Within r2SCAN, Ga2STe2 [Imm2] (at 6 GPa) is found to have a lattice constant a of 3.994 Å, a lattice constant b of 11.70 Å, a lattice constant c of 5.370 Å, a density of 5.647 g/cm³, a mean distance to the nearest neighbour of 2.355 Å and a shortest distance from Te to its first shell of neighbours of 2.583 Å.
Cu2ZnSiSe2Te2 [Fmm2] was studied in HSE06, where its lattice constant a equals 8.101 Å, its lattice constant b equals 8.263 Å, its lattice constant c equals 11.55 Å, its density equals 5.444 g/cm³ and its mean distance to the nearest neighbour equals 2.431 Å.
Within PBEsol, Co4Al3Ge [P4/mmm] (-2% biaxial strain in the (001) plane) is found to have a lattice constant a of 2.780 Å, a lattice constant c of 11.59 Å, a density of 7.220 g/cm³, a mean distance to the nearest neighbour of 2.423 Å, a shortest distance from Co to its first shell of neighbours of 2.412 Å and a longest distance from Co to its first shell of neighbours of 2.950 Å.
GaV4Ge [P4/mmm] was studied in r2SCAN, where its lattice constant a equals 3.153 Å, its lattice constant c equals 8.196 Å, its density equals 7.054 g/cm³ and its mean distance to the nearest neighbour equals 2.582 Å.
Al2BP3 [Imm2] was studied in PBEsol, where its lattice constant a equals 3.584 Å, its lattice constant b equals 10.94 Å, its lattice constant c equals 5.248 Å, its density equals 2.546 g/cm³ and its mean distance to the nearest neighbour equals 2.113 Å.
Within r2SCAN, KTlI2 [R3m] is found to have a lattice constant a of 4.874 Å, a lattice constant c of 26.05 Å, a density of 4.623 g/cm³, a mean distance to the nearest neighbour of 3.541 Å and a mean distance from K to its 6 nearest neighbours of 3.572 Å.
Within r2SCAN, YGe2 [P21/m] is found to have a lattice constant a of 3.973 Å, a lattice constant b of 3.877 Å, a lattice constant c of 8.613 Å, a density of 6.025 g/cm³, a mean distance to the nearest neighbour of 2.743 Å and a mean distance from Ge to its 2 nearest neighbours of 2.637 Å.
CuF3 [R-3c] was studied in r2SCAN, where its lattice constant a equals 5.039 Å, its lattice constant c equals 12.93 Å, its density equals 4.226 g/cm³ and its mean distance to the nearest neighbour equals 1.869 Å.
Within r2SCAN, MgIn2GeO6 [R3] is found to have a lattice constant a of 5.249 Å, a lattice constant c of 13.84 Å, a density of 6.377 g/cm³ and a mean distance to the nearest neighbour of 1.965 Å.
Within r2SCAN, chalcopyrite CuBSe2 is found to have a lattice constant a of 5.289 Å, a lattice constant c of 9.670 Å, a density of 5.704 g/cm³, a mean distance to the nearest neighbour of 2.163 Å, a shortest distance from Cu to its first shell of neighbours of 2.381 Å and a longest distance from Cu to its first shell of neighbours of 2.381 Å.
Ga5As4Sb [I-4m2] was studied in r2SCAN, where its lattice constant a equals 4.079 Å, its lattice constant c equals 28.74 Å, its density equals 5.348 g/cm³ and its mean distance to the nearest neighbour equals 2.483 Å.
NbTaHfC2 [Imm2] (-2% isotropic strain within the (001) plane) was studied in r2SCAN, where its lattice constant a equals 3.153 Å, its lattice constant b equals 4.266 Å, its lattice constant c equals 9.975 Å, its density equals 11.79 g/cm³, its mean distance to the nearest neighbour equals 2.168 Å and its shortest distance from Ta to its first shell of neighbours equals 2.141 Å.
AlInPSb [R3m] (-3.6% isotropic strain within the (0001) plane) was studied in r2SCAN, where its lattice constant a equals 4.076 Å, its lattice constant c equals 21.60 Å, its density equals 4.722 g/cm³, its mean distance to the nearest neighbour equals 2.524 Å, its shortest distance from Al to its first shell of neighbours equals 2.449 Å and its longest distance from Al to its first shell of neighbours equals 2.649 Å.
Al2In2N3P [Cm] (+1% [001] uniaxial strain) was studied in r2SCAN, where its lattice constant a equals 12.74 Å, its lattice constant b equals 3.494 Å, its lattice constant c equals 6.099 Å, its density equals 4.880 g/cm³, its mean distance to the nearest neighbour equals 2.022 Å and its shortest distance from P to its first shell of neighbours equals 2.271 Å.
Within r2SCAN, Al4In4NAs7 [R3m] is found to have a lattice constant a of 4.072 Å, a lattice constant c of 79.69 Å, a density of 4.814 g/cm³, a mean distance to the nearest neighbour of 2.409 Å, a shortest distance from As to its first shell of neighbours of 2.436 Å and a longest distance from As to its first shell of neighbours of 2.646 Å.
Within r2SCAN, Ga3Rh6Zr2Hf [Immm] (pressure: 2.5 GPa) is found to have a lattice constant a of 4.200 Å, a lattice constant b of 6.921 Å, a lattice constant c of 12.59 Å, a density of 10.78 g/cm³, a mean distance to the nearest neighbour of 2.711 Å and a shortest distance from Ga to its first shell of neighbours of 2.707 Å.
Within r2SCAN, SnAu2BaTe4 [I222] is found to have a lattice constant a of 7.384 Å, a lattice constant b of 8.647 Å, a lattice constant c of 8.927 Å, a density of 6.760 g/cm³ and a mean distance to the nearest neighbour of 2.763 Å.
Ba2GeO4 [I4/mmm] was studied in r2SCAN, where its lattice constant a equals 3.993 Å, its lattice constant c equals 13.04 Å, its density equals 6.568 g/cm³ and its mean distance to the nearest neighbour equals 2.153 Å. When Ba2GeO4 (orthorhombic, Pnma) is measured, the density is 5.71 g/cm³.
Within r2SCAN, La2Mg3Ba [P4/mmm] (-1.5% [110] uniaxial strain) is found to have a lattice constant a of 4.032 Å, a lattice constant c of 12.68 Å, a density of 3.930 g/cm³, a mean distance to the nearest neighbour of 3.486 Å, a shortest distance from Mg to its first shell of neighbours of 3.420 Å and a longest distance from Mg to its first shell of neighbours of 4.032 Å.
LiAgTa2O6 [R3] was studied in r2SCAN, where its lattice constant a equals 5.373 Å, its lattice constant c equals 13.85 Å, its density equals 8.237 g/cm³ and its mean distance to the nearest neighbour equals 1.993 Å.
Within HSE06, SnZnKRb [P21/m] (+2.4% isotropic strain within the (001) plane) is found to have a lattice constant a of 6.961 Å, a lattice constant b of 6.653 Å, a lattice constant c of 7.066 Å, a density of 3.280 g/cm³, a mean distance to the nearest neighbour of 3.197 Å and a shortest distance from Rb to its first shell of neighbours of 3.815 Å.
Within HSE06, Ag3As11 [Cm] (+2% biaxial strain in the (001) plane) is found to have a lattice constant a of 14.49 Å, a lattice constant b of 8.325 Å, a lattice constant c of 7.012 Å, a density of 5.249 g/cm³, a mean distance to the nearest neighbour of 2.479 Å and a shortest distance from Ag to its first shell of neighbours of 2.618 Å.
Within HSE06, ZnHgTe2 [I-42d] (pressure: 4.5 GPa) is found to have a lattice constant a of 6.185 Å, a lattice constant c of 12.29 Å, a density of 7.363 g/cm³, a mean distance to the nearest neighbour of 2.632 Å, a shortest distance from Te to its first shell of neighbours of 2.589 Å and a longest distance from Te to its first shell of neighbours of 2.761 Å.
Within r2SCAN, AlRuSc2 [P4/mmm] (pressure: 1.5 GPa) is found to have a lattice constant a of 3.288 Å, a lattice constant c of 6.528 Å, a density of 5.128 g/cm³, a mean distance to the nearest neighbour of 2.802 Å and a mean distance from the Al site to its 14 nearest neighbours of 3.077 Å.